Calculated properties

Compound, Space group, Case, Theory, Remark, Result
gaseous AlH2(NEt2), -, name: (diethylamido)dihydridoaluminium, binary-encounter-Bethe (BEB) theory on Hartree-Fock orbitals with an ωB97M-V threshold, not checked against measurements, total electron-impact ionization cross section at 70 eV 16.6 Å²; total electron-impact ionization cross section at 100 eV 16.1 Å²; total electron-impact ionization cross section at 200 eV 12.6 Å²; total electron-impact ionization cross section at 500 eV 7.27 Å²; total electron-impact ionization cross section at 1000 eV 4.38 Å²
Sb on Sn's site in free-standing monolayer SnSe (puckered), -, -, hybrid DFT (HSE06), "a lower bound, as the guest's own compounds aren't counted; not checked against measurements", "formation energy when neutral (Sn-rich, with Sb from solid Sb) 1.32 eV; formation energy when neutral (Se-rich, with Sb from solid Sb) 0.53 eV"
"unpassivated (010)-oriented NiSi (Pnma axes, with b the smallest lattice constant)", -, "reaction SiMe3(NMe2) → C5H14NSi* + H* (by C-H scission; SiMe3(NMe2) = (dimethylamino)trimethylsilane), 1.13 nm² supercell, gas pressure 10 Pa", transition-state theory on optB88-vdW//r2SCAN+rVV10, r2SCAN+rVV10 missed its lab check on sticking probabilities; assumes that the H is carried off; the slab has a lower form; with estimated vibrations, "log10 of the net rate per site in s⁻¹, ignoring competing reactions (150 °C) -0.6; log10 of the net rate per site in s⁻¹, ignoring competing reactions (250 °C) -0.8; log10 of the net rate per site in s⁻¹, ignoring competing reactions (350 °C) -1.1; log10 of the net rate per site in s⁻¹, ignoring competing reactions (450 °C) -1.3"
sublimation Ga2(dmae)2Cl4(s) → Ga2(dmae)2Cl4(g), -, "molecular crystal in the P21/c structure, primitive cell of 2 formula units", r2SCAN-D4//rev-vdW-DF2, the same calculation in rev-vdW-DF2 missed its lab check on differences between like compounds, static sublimation energy (no vibrations) 138.0 kJ/mol; sublimation enthalpy at 298 K 132.8 kJ/mol; D4 dispersion part of the static sublimation energy 72.7 kJ/mol
α-quartz SiO₂(0001) slab at a geminal hydroxyl coverage of 9.7 OH/nm², -, "etch step (*O)SiF3 + H2S(g) → *OH + SiF3(SH)(g) (H2S breaking the last Si-O back bond; once the site has reacted with 1 HF), 1.44 nm² surface cell", HSE06-D3(BJ)//r2SCAN+rVV10, not checked against measurements, "adsorption energy before reaction (negative if bound) -0.45 eV; reaction energy (from the separated reactants to the separated products) 0.58 eV; reaction energy (from the separated reactants to the adsorbed products, before desorption) 0.20 eV; desorption energy of the gaseous product 0.38 eV"
missing oxygen atom in amorphous Ga-Zn oxide with an Ga-to-Zn atomic ratio of 2:1, -, "sample #7, 168 atoms", hybrid DFT (HSE06), a learned potential made the glass; not checked against measurements; the RPA puts such levels lower in energy; corrected for the glass's own relaxation, "transition level below conduction band (+2/0, between each charge's most stable site) 0.01 eV"
glassy Ga₂O₃, -, "O atom (bonded to 3 Ga; 3.47 Å from the defect) at an O vacancy (charge 0; the missing O was bonded to 3 Ga; nearest metals Ga at 1.6 Å, Ga at 1.6 Å, Ga at 3.0 Å, Ga at 3.1 Å and Ga at 3.8 Å)", DFT (r2SCAN), not checked against measurements; a learned potential made the glass; with the core hole its sign may differ, initial-state O 1s binding-energy shift (relative to its element's mean in the defect-free film) -0.17 eV; initial-state O 1s binding-energy shift (relative to the same atom without the defect) 0.19 eV
HfO₄Zr, Pc, "vacancy–F complex (VZr–FO), polar orthorhombic, layer-by-layer Hf/Zr ordering on (001), defect charge -3, O site (nearest neighbors: 2 Zr at 2.04–2.16 Å, 1 Hf at 2.13 Å)", DFT (r2SCAN), such values missed their lab check, "initial-state O 1s binding-energy shift from the perfect crystal (one atom 3.1 Å from the defect's centre, the 2nd highest in value of 3 sorts there) -0.40 eV; initial-state O 1s binding-energy shift from the perfect crystal (one atom 3.1 Å from the defect's centre, the highest in value of 3 sorts there) -0.31 eV; initial-state O 1s binding-energy shift from the perfect crystal (one atom 3.3 Å from the defect's centre) -0.33 eV; initial-state O 1s binding-energy shift from the perfect crystal (one atom 3.4 Å from the defect's centre, the lower in value of 2 sorts there) -1.04 eV; initial-state O 1s binding-energy shift from the perfect crystal (one atom 3.4 Å from the defect's centre, the higher in value of 2 sorts there) -0.36 eV; initial-state O 1s binding-energy shift from the perfect crystal (one atom 3.5 Å from the defect's centre) -0.36 eV"
gas-phase dissociation ZnH(OSiMe3) → Zn(OSiMe3) + H, -, -, PBE0-D3(BJ)//ωB97X-D3(BJ), not checked against measurements, bond dissociation energy at 0 K 3.36 eV
non-crystalline Ga-Zn oxide of metal composition Ga:Zn = 1:2, -, "Ga atom (bonded to 4 O at 1.80 to 1.90 Å) (the higher in coupling of 2 such), quenched structure 1, no defects", r2SCAN with semicore states, "such values missed their lab check; a learned potential made the glass; the sign means little, as η is near 1", quadrupole coupling C_Q of ⁷¹Ga 17.4 MHz
IrSi, Pnma, "(101) face, outer planes as cut: Si/Si/Ir2/Ir at depths of 0.0/0.5/0.7/2.4 Å, axes: 5.6 × 3.3 × 6.3 Å", RPBE//rev-vdW-DF2, not checked against measurements, surface energy 1.8 J/m2
bare amorphous InGaZnO4, -, "surface O atom (bonded to 2 Ga, and to Al of the adsorbate; 0.4 Å below the adsorbate-free surface's top heavy atom) beside intact adsorbed AlMe2Cl, coverage 0.86 per nm²", PBEsol ΔSCF on r2SCAN+rVV10 geometries, "its lab check passed, but had no case like this; one small patch, and a learned potential made the glass; at best metastable, as a reacted form is lower", "core-level O 1s binding energy (from the vacuum level of the adsorbate-free surface, calibrated to one measured line) 537.33 eV; core-level O 1s binding-energy shift (relative to the substrate's own line) 1.25 eV"
alpha-BiLi, -, r2SCAN-optimized geometry, LAK + Boltzmann transport with a constant mean free path, not checked against measurements, "transverse orbital magnetoresistance Δρ/ρ (averaged over three axes, with field times mean free path at 100 T nm) 1.2 %; transverse orbital magnetoresistance Δρ/ρ (averaged over three axes, with field times mean free path at 1000 T nm) 27 %; longitudinal orbital magnetoresistance Δρ/ρ (averaged over three axes, with field times mean free path at 100 T nm) 0.25 %; longitudinal orbital magnetoresistance Δρ/ρ (averaged over three axes, with field times mean free path at 1000 T nm) 5.6 %"
vapor-phase oxidative addition (OA) step RhCl(CO) + CH₃OH → RhH(CH₃O)Cl(CO), -, -, CCSD(T)//ωB97X-D3(BJ), "the same calculation in ωB97M-V missed its lab check on activation energies; its basis overbinds saddles with such heavy atoms, so the barrier is probably too low", "activation enthalpy at 298 K (from separated reactants, singlet path) 9.9 kJ/mol"
Mo(110) with half a monolayer of O adsorbed at three-fold hollows in a (2×1) pattern, -, "N atom (in H3N2; bonded to H and N, and to 2 Mo of the surface) of the adsorbed product of the step N2H4 → NHNH2* + H* (N2H4 dissociates at a bond to H), coverage 0.89 × 10¹⁴ cm⁻²", RPBE ΔSCF on r2SCAN+rVV10 geometries, the product may have lower forms, "core-level N 1s binding energy (from the Fermi level, calibrated to one measured line) 399.24 eV"
clean Ir(111) surface, -, "Si atom (in Cl2Si; bonded to 2 Cl, and to 3 Ir of the surface) of reacted SiHCl3 (split into Cl2Si (on Ir), H (on Ir) and Cl (on Ir)), coverage 0.98 × 10¹⁴ cm⁻²", RPBE ΔSCF on r2SCAN+rVV10 geometries, not checked against measurements; other products may be lower, "core-level Si 2p3/2 binding-energy shift (relative to Si bonded to H and 3 Cl in gaseous SiHCl3, after adding the adsorbate-free surface's work function) -3.23 eV"